Calculated properties

[PBEsol] Mg2C (Fm-3m), (110) surface, 7.7 Å film: VBM depth below vacuum = 3.94 eV
[r2SCAN] trigonal GaSiO3 (P-31m, trigonal), (11-20) slab, 4.7 Å film (remark: doubtful: the cells may differ in a second way, such as a distortion that only some of them made, so their differences needn't come from the stated change): VBM depth below vacuum = 7.38 eV
[HISS+SOC] Cs2Cd2OSe2 (C2/m), (010) surface, 6.5 Å film: VBM depth below vacuum = 5.14 eV
[optB86b-vdW] ZnInAsTe (R3m), (11-20) surface, 10.7 Å film: VBM depth below vacuum = 5.15 eV